First-principles data

B2 RuV, +2% biaxial strain parallel to (110); PET-OMat-S (machine-learned potential); E(ε) − E(0): 10.02 meV/atom; mean in-plane stress σ∥ (positive = tensile): 5.747 GPa
trigonal SiP in P-3m1, +2% biaxial strain parallel to (0001); rev-vdW-DF2; E(ε) − E(0): 8.929 meV/atom; mean in-plane stress σ∥ (positive = tensile): 3.395 GPa
orthorhombic SrO2 in Immm, under uniaxial strain of +1% in the [100] direction; DFT (LDA); E(ε) − E(0): 0.421 meV/atom; uniaxial stress (tension positive): 0.938 GPa
cubic Y3MgN in Pm-3m, -3% biaxial strain parallel to (001); PET-OMAD-S (machine-learned potential); E(ε) − E(0): 20.70 meV/atom; mean in-plane stress σ∥ (positive = tensile): -5.358 GPa
trigonal Mg2STe in P3m1, (0001) biaxial strain, ε∥ = +2.25%, ε⊥ = 0; PET-OMAD-S (machine-learned potential); E(ε) − E(0): 8.119 meV/atom; mean in-plane stress σ∥ (positive = tensile): 2.002 GPa
wurtzite-stannite CdCu2SiSe4, under uniaxial strain of +3% in the [010] direction; SevenNet-l3i5 (machine-learned potential); E(ε) − E(0): 3.289 meV/atom; uniaxial stress (tension positive): 1.541 GPa
GaAl2P3 in P3m1, -2.4% uniaxial strain along [0001], other dimensions held; DFT-PBEsol; E(ε) − E(0): 6.516 meV/atom; uniaxial stress (tension positive): -4.196 GPa
monoclinic TiAg2BaF8 in P2/m, -0.75% biaxial strain parallel to (100); PBEsol+U; E(ε) − E(0): 0.534 meV/atom; mean in-plane stress σ∥ (positive = tensile): -0.746 GPa
trigonal Al2ZrSr2BaO9 in P-3m1, -0.5% biaxial strain parallel to (0001); PET-OMat-S (machine-learned potential); E(ε) − E(0): 0.531 meV/atom; mean in-plane stress σ∥ (positive = tensile): -1.349 GPa
trigonal AlScYN3 in P3m1, under uniaxial strain of +1.6% in the [1-100] direction; DFT-PBEsol; E(ε) − E(0): 2.352 meV/atom; uniaxial stress (tension positive): 4.233 GPa
Hf2S in P63/mmc, -2.4% biaxial strain in the (10-10) plane; MACE-MPA-0 (machine-learned potential); E(ε) − E(0): 18.03 meV/atom; mean in-plane stress σ∥ (positive = tensile): -6.252 GPa
tetragonal AlCu2BSe4 in I-4, under uniaxial strain of +1.5% in the [001] direction; PET-MAD-S 1.6 (machine-learned potential); E(ε) − E(0): 0.845 meV/atom; uniaxial stress (tension positive): 0.952 GPa
monoclinic ZrAg2KCsS4 in P2, -1.2% biaxial strain parallel to (010); DFT-r2SCAN; E(ε) − E(0): 1.435 meV/atom; mean in-plane stress σ∥ (positive = tensile): -0.695 GPa
tetragonal Si2CGe in I-42d, -1.5% biaxial strain parallel to (001); DFT (LDA); E(ε) − E(0): 5.170 meV/atom; mean in-plane stress σ∥ (positive = tensile): -3.836 GPa
wurtzite ZnTe, uniaxial [0001] strain of +4.5%, laterally clamped; MACE-MPA-0 (machine-learned potential); E(ε) − E(0): 15.12 meV/atom; uniaxial stress (tension positive): 3.405 GPa
trigonal AlSCl in P3m1, under uniaxial strain of +0.5% in the [1-100] direction; r2SCAN+D3(BJ); E(ε) − E(0): 0.155 meV/atom; uniaxial stress (tension positive): 0.428 GPa